First-principles data

Task: estimate the r2SCAN+rVV10 result for the rubidium uranium tin selenide Rb2USnSe4 (P2/m).
Answer: hole effective mass along [010] 0.65 m0

Task: estimate the r2SCAN+U result for the thallium iron chromium fluoride TlFeCrF6 (Cc).
Answer: energy separation to the next valence band of the same spin 0.00 eV and ΔE to VB top of opposite spin 1.24 eV

Q: What does r2SCAN+rVV10 give for Fr2PdPo2 (Immm)?
A: The electron effective mass along a is 0.37 m0, the me* along b is 0.42 m0 and the electron effective mass me* along the c direction is 1.6 m0.

Q: What does DFT (r2SCAN) give for the magnesium nickel zinc boride Mg2Ni5ZnB2 (P4/mbm)?
A: The unscreened free-electron (Drude) plasma energy is 4.02 eV, the smallest principal Drude plasma energy ħω_p is 3.34 eV, the lowest volume plasmon energy Ep is 14.59 eV, the −ε′/ε″ (633 nm) is 0.35, the solar absorptance of an opaque sample is 38 % and the T_lum (film thickness 10 nm) is 30 %.

Task: estimate the DFT (r2SCAN) result for intermetallic BaAuSn3 (I4mm).
Answer: (ρλ)_max (worst transport axis) 75.4 ×10⁻¹⁶ Ω m²

Q: What does r2SCAN+U give for BaYZn3CoO7 (Cmc21)?
A: The electron effective mass me* along the c direction is 5.8 m0 and the electron effective mass along a is 9.4 m0.

Q: What does r2SCAN+rVV10 give for C12H16B2CaO6 (P-1)?
A: The elastic stiffness C45 is 0.7 GPa, the elastic stiffness C46 is 0.6 GPa and the elastic stiffness C56 is -1.8 GPa.

Q: What does DFT (r2SCAN) give for the barium strontium indium nitride Ba2Sr2In2N (I41/amd)?
A: The barium 5p occupation number per atom is 5.9, the centroid of the occupied Ba 5p PDOS (EF = 0) is -13.63 eV, the indium 5s occupation number per atom is 1.6, the centroid of the occupied In 5s PDOS (EF = 0) is -4.90 eV, the indium 5p occupation number per atom is 2.8 and the centroid of the occupied In 5p PDOS (EF = 0) is -0.84 eV.